DFT results

the gas-phase dissociative electron attachment e⁻ + HCl → Cl + H⁻ was studied in r2SCAN-D4//ωB97X-D3(BJ) (remark: not checked against measurements), where its thermodynamic threshold energy at 0 K equals 3.67 eV. An In atom (neighbours O at 2.03, 2.08, 2.18 and 2.23 Å; H at 1.94 Å; nearest metal In at 3.06 Å; 1.94 Å from the defect) at an O vacancy holding one H (charge +1; as H on metal; the missing O was bonded to 4 In; nearest metals In at 2.2 Å, In at 2.3 Å, In at 2.5 Å, In at 2.5 Å and Ga at 3.5 Å) in amorphous InGaZnO4 of low density (5.53 g/cm³) was studied in HSE06 on r2SCAN geometries (remark: such values missed their lab check, which had only other elements; a learned potential made the glass), where its QCC C_Q for In-115 equals -256 MHz and its EFG asymmetry parameter η equals 0.82. Within ωB97X-D3(BJ), gaseous Mo(CO)5(OH2) (name: aquapentacarbonylmolybdenum) is found to have a minimum Mo–C distance between central atom and ligand of 1.959 Å, a maximum centre-to-ligand Mo–C distance of 2.063 Å, a Mo–O distance (center to ligand) of 2.362 Å, a narrowest C–Mo–C angle of 88 °, a θ_max(C–Mo–C) of 178 ° and a θ_min(C–Mo–O) of 90 °. the gas-phase ion-pair formation e⁻ + GeH2(GeH3) → GeH2⁻ + GeH3⁺ + e⁻ was studied in CCSD(T)//ωB97X-D3(BJ) (remark: not checked against measurements), where its thermodynamic threshold energy at 0 K equals 8.82 eV. An O atom (neighbours Zn at 1.94 Å (which has 4 O), Ga at 1.99 Å (5 O), In at 2.19 Å (6 O), In at 2.37 Å (6 O); 1.52 Å from the defect) at an O vacancy (charge +2; the missing O was bonded to 3 In and 1 Zn; nearest metals Zn at 2.1 Å, In at 2.2 Å, In at 2.3 Å, In at 2.3 Å and Ga at 3.4 Å) in amorphous In-Ga-Zn-O (In:Ga:Zn = 10:1:1) (broadening of 1 eV, energy axis shifted so the ZnO peak matches experiment) was studied in r2SCAN with a full core hole (remark: such values missed their lab check; a learned potential made the glass), where its oxygen K-edge photoabsorption onset (defined by σ reaching 0.25 Mb) equals 532.14 eV, its center of gravity of the O K-edge absorption from 528 to 548 eV equals 538.42 eV, its E_peak (O K-edge XAS, peak 1 of 2) equals 534.4 eV and its O K-edge absorption peak energy (2nd of 2 peaks) equals 539.3 eV. Ge–Si oxidation by H2O2(aq) in SiGe modeled as the Ge(SiH3)(OH)2-SiH3 cluster (3 further explicit waters, etchant at 1 mol/L, a second alternative to the lowest path found, multistep oxidation) was studied in r2SCAN-D4/SMD//B3LYP-D4 (remark: this method missed its lab check; ωB97M-V's barriers for Ge and SiGe are far above those from measured etch rates), where its Gibbs free energy of activation ΔG‡ at 25 °C for the greatest climb from the reactants or any previously reached minimum equals 64.6 kJ mol⁻¹. Within PBEsol, Ta on Si's site in a stack of amorphous SiO2 between TaN(001) electrodes with 4.0 more O per nm² (2.2 Å from the electrode's outer plane at interface 1, at a site bonded to 4 O, 8.0×10¹³ per cm²) (remark: one site in one model; the defect moves or rebonds away from this site; includes another atom's leaving its site; another form of the defect shifts it differently; only its sign was checked against measurements) is found to have a change in n-type Schottky barrier height, ΔSBH_n (positive with rising EWF) of -0.05 eV. the a fault with a vector of about [0.44 -0.38 0.5], which began as the Al-rich antiphase boundary on (2 1 0) with displacement vector 1/2[1 -1 1] in CsCl-type RhAl was studied in r²SCAN (remark: it slid to another displacement vector as it relaxed), where its excess volume per area (against the perfect crystal with as many atoms) equals 0.10 Å, its d_min(Al-Al) equals 2.65 Å, its nearest-neighbour Al–Rh spacing (minimum) equals 2.43 Å and its d_min(Rh-Rh) equals 2.93 Å. Within rev-vdW-DF2, Al(CH3O)I2 adsorbed on Al-terminated Al3Ta(110) (remark: this method missed its lab check on binding energies) is found to have a ΔG_ads (harmonic approximation, 200 °C, 10 Pa) of -1.61 eV, a ΔG_ads (harmonic approximation, 300 °C, 10 Pa) of -1.32 eV and a ΔG_ads (harmonic approximation, 400 °C, 10 Pa) of -1.03 eV. one Cr atom on defect-free freestanding single-layer 1T-TiS2 (transition state for permeation through the layer) was studied in r2SCAN+rVV10, where its sheet deformation energy equals 3.29 eV. The reaction O-H* + Hf(NMe2)4 → O-Hf(NMe2)3* + HNMe2 (Hf(NMe2)4 = tetrakis(dimethylamido)hafnium) at a full inhibitor layer of dichlorodimethylsilane (bound by SiMe2Cl2 + H* → SiC2H6Cl* + HCl; 2.8 per nm²), less one molecule per cell, on amorphous SiO2 with 4.1 OH/nm² (A = 1.45 nm², P = 10 Pa) was studied in transition-state theory on r2SCAN+rVV10 (remark: not checked against measurements; one patch of a glass that a learned potential made; the slab has a lower form; with estimated vibrations), where its Arrhenius activation energy for product desorption into the gas phase at 250 °C equals 0.53 eV, its log10 A (s⁻¹) for desorption of the gaseous product at 250 °C equals 16.8 and its log10 of the rate coefficient for desorption of the gaseous product in s⁻¹ at 250 °C equals 11.7. Within HSE06 + Boltzmann transport with a constant mean free path, L12 scandium trialuminide (r2SCAN-relaxed structure) (remark: not checked against measurements) is found to have a three-axis-averaged transverse orbital Δρ/ρ(0) at Bℓ = 100 T nm (ℓ the mean free path) of 0.44 %, a three-axis-averaged transverse orbital Δρ/ρ(0) at Bℓ = 1000 T nm (ℓ the mean free path) of 18 %, a longitudinal Lorentz-force magnetoresistance Δρ/ρ0 (three-axis mean, B × mean free path = 100 T nm) of 0.29 % and a longitudinal Lorentz-force magnetoresistance Δρ/ρ0 (three-axis mean, B × mean free path = 1000 T nm) of 11 %.